Computed values

Formula	Space group	Method	Volume [Å³/atom]
monoclinic ordered LiBiSe0.75S0.25	Cm, #8	DFT-PBEsol	25.6
monoclinic Pt2Ni2Cu5Al	C2, #5	EAM (force field)	12.1
orthorhombic Y4CBiSb	Cmcm, #63	DFT-HSE06	26.0
orthorhombic ordered Zr2N2Te0.25Se0.75	Imm2, #44	DFT-r2SCAN	15.7